Simulation summary

We ran MACE-MPA-0 (machine-learned potential) on LiAuSb (lithium gold antimonide) (P4/nmm, #129) and found that its atomic volume is 23.1 Å³/atom. We ran DFT (PBEsol) on ZrTi2NbN4 (zirconium titanium niobium nitride) (P2/m, #10) and found that its lattice parameter a is 5.302 Å, its unit-cell parameter b is 3.061 Å, its lattice parameter c is 5.339 Å, its volumetric mass density is 6.818 g/cm3, its mean nearest-neighbour (NN) spacing is 2.142 Å and its ∠(a, c) of the conventional cell is 109.3 °. We ran PBE+U on NaTi4Co3O12 (sodium titanium cobalt oxide) (Immm, #71) and found that its atomic volume is 10.4 Å³/atom. When PdSiAs (F-43m, #216) is calculated with MACE-MPA-0 (machine-learned potential), the wavenumber of the lowest-lying optical phonon at the Brillouin zone centre (negative if imaginary) is 124.2 cm^-1. We ran r2SCAN meta-GGA on sodium zinc orthosilicate (Pc, #7) (biaxial ε_∥ = +1.2%, (001) plane) and found that its maximum distance from Si to its first-shell neighbors is 1.646 Å and its out-of-plane strain normal to (001) is -1.440 %. When Ge3Si3N8 (C2, #5) (biaxial ε_∥ = -1%, (010) plane) is calculated with DFT (PBE), the electron effective mass is 0.36 m_e. We ran DFT (PBEsol) on Al4P2AsSb (Pmm2) (at 2 GPa) and found that its lattice parameter a is 3.991 Å, its unit-cell parameter b is 7.993 Å, its lattice parameter c is 5.631 Å, its volumetric mass density is 3.388 g/cm3, its mean nearest-neighbour (NN) spacing is 2.414 Å and its shortest Sb–X distance (X in the first shell) is 2.578 Å. When indium monoantimonide is calculated with RPBE+D3, the calculated bandgap energy is 0.00 eV. Experimentally, it has a band gap of 0.18 eV (cubic, 300 K).